Calculated properties

Mn5Si3-type Zr5Si3 in P63/mcm, #193, Ga_{Si} center, 1/12 substitution by r2SCAN+rVV10+SOC (remark: doubtful: it includes the strain energy of another functional's geometry) → substitution energy E_sub 0.67 eV
cubic ordered Mg0.5Zn0.5Ag in Fm-3m, #225, Au_{Mg} center, 1/8 substitution by r2SCAN (remark: doubtful) → substitution energy E_sub 0.60 eV
Y5Te in P4/mmm, Br substituting for Te, 1 in 4 by r2SCAN → substitution energy E_sub 0.79 eV
tetragonal WRuNi2 in I-4m2, #119, Fe_{Ru} center, 1/8 substitution by PBEsol → substitution energy E_sub 0.16 eV
Ti4Ir7Si6 in Im-3m, Sc substituting for Ti, 1 in 8 by PBEsol → substitution energy E_sub -1.07 eV
orthorhombic Cu4In3Sn in Pmm2, #25, Pb_{In} center (site 2 of 3), 1/12 substitution by AM05 (remark: doubtful: it includes the strain energy of another functional's geometry) → substitution energy E_sub 0.37 eV
tetragonal magnesium germanium nitride (MgGeN2) in I-42d, #122, S_{N} center, 1/20 substitution by PBEsol → substitution energy E_sub 2.28 eV
germanium telluride (GeTe), Br_{Te} center (2-fold site) in a sheet, 1/16 substitution by r2SCAN (remark: doubtful: it includes the strain energy of another functional's geometry) → substitution energy E_sub 0.01 eV